RbSr2AsBr2 (P-6m2, no. 187)
functional: r2SCAN
ΔHf: -1.85 eV atom⁻¹

ScSbSe2Te (R3m, no. 160)
functional: PBE+D3(BJ)
ΔHf: -0.92 eV atom⁻¹